Simulation summary

Task: estimate the PBEsol+DMFT at 600 K, paramagnetic result for molybdenum tetrachloride [P2/c, No. 13] (double counting: following, kelvin: 600).
Answer: calculated energy gap of the paramagnetic state from dynamical mean-field theory 0.0 eV, ratio of the DMFT effective mass to the band mass 3.8, Sommerfeld parameter γ per f.u. in dynamical mean-field theory (DMFT) 47.7 mJ/(mol K²), largest screened local moment along one axis from paramagnetic DMFT 1.9 μ_B and maximum instantaneous local moment along a single axis (DMFT) 2.29 μ_B

Task: estimate the PBEsol+DMFT at 600 K, paramagnetic result for iron dioxide [Pa-3, No. 205] (double counting: following, kelvin: 600).
Answer: calculated energy gap of the paramagnetic state from dynamical mean-field theory 0.0 eV, largest screened local moment along one axis from paramagnetic DMFT 4.0 μ_B and maximum instantaneous local moment along a single axis (DMFT) 4.16 μ_B